r2SCAN+rVV10 predicts that the reaction O-H* + HfCl4 → O-HfCl3* + HCl on α-cristobalite SiO₂(101) with 4.9 Q³ silanols per nm² (1.63 nm² surface unit cell) has a Bader charge of the reacting Hf atom at the transition state of 2.52 e and a Bader charge of the reacting Cl atom at the transition state of -0.57 e. r2SCAN+rVV10 predicts that the reaction SiH4 → SiH3* + H* on a-HfO₂ with a surface OH coverage of 6.7 per nm² (1.19 nm² surface unit cell) (remark: one patch of a glass that a learned potential made; other bonds change too; the saddle covers only part of the step) has a Bader charge of the reacting Hf atom at the transition state of 2.65 e, a Bader charge of the reacting O atom at the transition state of -1.51 e, a Bader charge of the reacting Si atom at the transition state of 2.91 e and a Bader charge of the reacting H atom at the transition state of -0.63 e. r2SCAN+rVV10 gives the ligand transfer F* + SOCl2 → Cl* + SOFCl, which hands Cl to a top Hf atom (originally bonded to 6 F) on (100)-oriented HfF₄ surface (surface unit cell of 1.52 nm²) a Bader charge of the reacting Hf atom at the transition state of 2.87 e, a Bader charge of the reacting F atom at the transition state of -0.69 e, a Bader charge of the reacting S atom at the transition state of 1.97 e and a Bader charge of the reacting Cl atom at the transition state of -0.60 e. r2SCAN+rVV10 predicts that the reaction N-Hf(NH2)(NMe2)2* + NH3 → N-Hf(NH2)2(NMe2)* + HNMe2 (co-reactant's ligand exchange; following N-H* + Hf(NMe2)4 → N-Hf(NMe2)3* + HNMe2 and then N-Hf(NMe2)3* + NH3 → N-Hf(NH2)(NMe2)2* + HNMe2; the grafted Hf is bonded to one NH and one NH2 of the surface) on NH₂/NH-terminated β-Si₃N₄(0001) (6.0 NH₂ nm⁻², 6.0 NH nm⁻²) (surface cell area 1.50 nm²) has a Bader charge of the reacting Hf atom at the transition state of 2.51 e and a Bader charge of the reacting H atom at the transition state of 0.49 e. r2SCAN+rVV10 predicts that the reaction Hf(OiPr)4 → Hf(OiPr)3* + OiPr* (Hf(OiPr)4 = tetraisopropoxohafnium) at a full inhibitor layer of butanethiol (bound by BuSH → C4H9* + S* + ½ H2; 2.7 per nm²), less one molecule per cell, on bare W(110) (1.48 nm² cell) (remark: an unconfirmed saddle; the inhibitors move aside, over an unknown barrier) has a Bader charge of the reacting Hf atom at the transition state of 2.41 e and a Bader charge of the reacting O atom at the transition state of -1.16 e. r2SCAN+rVV10 gives the reaction HfCpCl3 → Hf(C5H5)Cl2* + Cl* (HfCpCl3 = trichloro(cyclopentadienyl)hafnium) at a full inhibitor layer of butanethiol (bound by BuSH → C4H9S* + ½ H2; 5.7 per nm²), less one molecule per cell, on clean (0001) surface of ruthenium (1.57 nm² surface unit cell) (remark: the inhibitors move aside, over an unknown barrier) a Bader charge of the reacting Hf atom at the transition state of 2.06 e and a Bader charge of the reacting Cl atom at the transition state of -0.55 e.